the gas-phase reaction As(OEt)3 + NH3 → As(NH2)(OEt)2 + EtOH was studied in CCSD(T)//PBE0-D3(BJ) (remark: not checked against measurements; the barrier from the reactants' complex may be much higher), where its apparent enthalpy barrier of the single step at 298 K, relative to infinitely separated reactants equals 96.4 kJ mol⁻¹.
the gas-phase ligand-exchange reaction MoF5 + SiH2Cl2 → MoClF4 + SiH2ClF was studied in ωB97M-V//ωB97X-D3(BJ) (remark: not checked against measurements), where its Δ‡H at 298 K (doublet PES, referenced to separated reactants) equals 9.1 kJ mol⁻¹.
Within ωB97M(2)//PBE0-D3(BJ), the gas-phase reaction B(NEt2)3 → BH(NEt2)2 + EtN=CHMe (remark: not checked against measurements) is found to have a ΔH‡_298K for a single step of 282.9 kJ mol⁻¹.
Within CCSD(T)//PBE0-D3(BJ), the gas-phase reaction Ru(allyl)2(CO)2 + NH3 → Ru(allyl)(NH2)(CO)2 + propene (remark: not checked against measurements; the saddle lies below the separated products; the barrier from the reactants' complex may be much higher) is found to have an apparent enthalpy barrier of the single step at 298 K, relative to infinitely separated reactants of 76.8 kJ mol⁻¹.
the gas-phase reaction SiPh(OMe)3 + H2O → Si(OH)(OMe)3 + C6H6 was studied in PBE0-D3(BJ) (remark: not checked against measurements; the barrier from the reactants' complex may be much higher), where its apparent enthalpy barrier of the single step at 298 K, relative to infinitely separated reactants equals 138.8 kJ mol⁻¹ and its single-step activation entropy from isolated reactants at T = 298 K, p = 1 bar equals -176 J/(mol K).
the gas-phase reaction W((CH3)3CN)2(N(CH3)2)2 → WH((CH3)3CN)2(N(CH3)2) + CH3NCH2 was studied in rev-vdW-DF2//PBE0-D3(BJ) (remark: the same calculation in ωB97M-V missed its lab check on main-group barriers), where its activation enthalpy ΔH‡ at 298 K, one step equals 189.9 kJ mol⁻¹.
the reaction of TiF4 with H2O2 to form Ti(OOH)F3 and HF in the gas phase was studied in PBE0-D3(BJ)//ωB97X-D3(BJ) (remark: the same calculation in ωB97M-V missed its lab check on activation energies), where its singlet TS enthalpy relative to isolated reactants (T = 298 K) equals 24.4 kJ mol⁻¹.
the gas-phase protolysis Si(CH3)3(N(CH3)2) + HI → SiI(CH3)2(N(CH3)2) + CH4 was studied in r²SCAN-D4//ωB97X-D3(BJ) (remark: the same calculation in ωB97M-V missed its lab check on activation energies), where its singlet TS enthalpy relative to isolated reactants (T = 298 K) equals 88.6 kJ mol⁻¹.
the protonolysis reaction TaF5 + CH3CH(CH3)OH → Ta(CH3CH(CH3)O)F4 + HF in the gas phase was studied in PBE0-D3(BJ)//ωB97X-D3(BJ) (remark: the same calculation in ωB97M-V missed its lab check on activation energies; the saddle lies below the separated products), where its singlet TS enthalpy relative to isolated reactants (T = 298 K) equals -16.7 kJ mol⁻¹.
Within CCSD(T)//ωB97X-D3(BJ), the gas-phase ligand-exchange reaction Al(CH3)2Cl + SiH2Cl2 → AlH(CH3)Cl + SiHCl2CH3 (remark: not checked against measurements) is found to have a singlet TS enthalpy relative to isolated reactants (T = 298 K) of 82.8 kJ mol⁻¹.
Within ωB97M(2)//PBE0-D3(BJ), the gas-phase reaction YH3 + NH3 → YH2(NH2) + H2 (remark: not checked against measurements; the reactants first form a complex; the barrier from the reactants' complex may be much higher) is found to have an apparent enthalpy barrier of the single step at 298 K, relative to infinitely separated reactants of -75.2 kJ mol⁻¹.
the gas-phase reaction SnH3(NEtMe) → SnH3(NHMe) + C2H4 was studied in ωB97M-V//PBE0-D3(BJ) (remark: not checked against measurements), where its ΔH‡_298K for a single step equals 260.9 kJ mol⁻¹, its single-step Gibbs free energy barrier at 298 K and 1 bar equals 261 kJ mol⁻¹, its single-step Gibbs free energy barrier at 500 K and 1 bar equals 261 kJ mol⁻¹ and its single-step Gibbs free energy barrier at 700 K and 1 bar equals 262 kJ mol⁻¹.
the gas-phase reaction SeEt2 → SeHEt + C2H4 was studied in ωB97M(2)//PBE0-D3(BJ) (remark: not checked against measurements), where its ΔH‡_298K for a single step equals 265.1 kJ mol⁻¹.
Within PBE0-D3(BJ), the gas-phase reaction CoCp(cod) + NH3 → Co(NH2)(cod) + CpH (cod: 1,5-cyclooctadiene) (remark: not checked against measurements; the products need a change of spin; the barrier from the reactants' complex may be much higher) is found to have an apparent enthalpy barrier of the single step at 298 K, relative to infinitely separated reactants of 195.9 kJ mol⁻¹ and a single-step activation entropy from isolated reactants at T = 298 K, p = 1 bar of -144 J/(mol K).
the gas-phase reaction BiH2(hmds) → BiH + SiMe3(NHSiMe3) (hmds: bis(trimethylsilyl)amido) was studied in CCSD(T)//PBE0-D3(BJ) (remark: not checked against measurements; the products need a change of spin), where its ΔH‡_298K for a single step equals 134.5 kJ mol⁻¹.
the gas-phase protolysis Ru(CH3)Cp(CO)2 + N2H4 → Ru(NH2NH)Cp(CO)2 + CH4 was studied in PBE0-D3(BJ)//ωB97X-D3(BJ) (remark: the same calculation in ωB97M-V missed its lab check on activation energies), where its singlet TS enthalpy relative to isolated reactants (T = 298 K) equals 159.2 kJ mol⁻¹.